| crystal | space group | case | method | absorption edge at α = 10 μm⁻¹ [eV] | reflectance at 589 nm [%] | real refractive index (589 nm) | extinction coefficient at 589 nm | real refractive index (193 nm) | extinction coefficient at 193 nm |
|---|---|---|---|---|---|---|---|---|---|
| Be6CdHgSe8 | F-43m | on the lattice of Be6CdHgS8 | r²SCAN-L | 3.446 | 22.73 | 2.822 | 0.000 | 3.197 | 2.384 |
| rhombohedral TaBiBa₂O₆ | - | - | DD-RSH-CAM | 4.715 | 13.83 | 2.184 | 0.000 | 3.014 | 1.070 |